Calculated properties

At the r²SCAN shifted to the HSE06 gap level, Ge2PoO6 (P-31m) shows a n_∞ of 2.21, an optical dielectric constant of 4.90, a real refractive index (589 nm) of 2.29, a zero-frequency electronic birefringence Δn(0) of 0.023, a birefringence Δn at 589 nm of 0.026 and an Abbe no. of 22.
At the r²SCAN+rVV10 level, Al1 Cs1 Se3 Yb1 (Cmcm, orthorhombic) shows an Al–Se nearest-neighbor distance of 2.35 Å, an Yb–Se nearest-neighbor distance of 2.88 Å and a Cs–Se nearest-neighbor distance of 3.63 Å.
At the HSE06 hybrid DFT level, Ca2 Ge1 Se4 Sn1 (P2/m, monoclinic) shows a calculated VBM–CBM gap of 1.47 eV.
At the r²SCAN+rVV10 level, B2 O6 Tl2 Zr1 (R-3m, rhombohedral) shows an elastic stiffness C11 of 221 GPa, an elastic stiffness C12 of 77.8 GPa, an elastic stiffness C13 of 39.8 GPa, an elastic stiffness C33 of 47.7 GPa, an elastic stiffness C44 of 9.8 GPa and an elastic stiffness C14 of -2.9 GPa.
At the r²SCAN+rVV10 shifted to the HSE06 gap level, C16H18N2O3 (P21, monoclinic) shows a refractive index for 589 nm light polarised at an angle of 40° to the a-axis of 1.65, a n (E ∥ b, λ = 589 nm) of 1.76 and an index of refraction at 589 nm for light polarized 44° from the c-axis of 1.97.
According to r²SCAN+rVV10 shifted to the HSE06 gap, Cs2HgCl2F2 (I4/mmm) has an ordinary-ray index of refraction at a wavelength of 589 nm of 1.69 and a n_c(589 nm) of 1.81.
According to r2SCAN meta-GGA, As3 Ga4 P1 (P-43m, cubic) has a pressure derivative of the band gap of 106 meV/GPa, a calculated hydrostatic deformation potential of the gap (dE_g/dlnV) of -8.06 eV, a calculated volume deformation potential of the minimum direct band gap of -8.06 eV and a B of 76.1 GPa.
According to r2SCAN meta-GGA, ZrRhB4 (Pbam) has a bulk modulus of 260 GPa.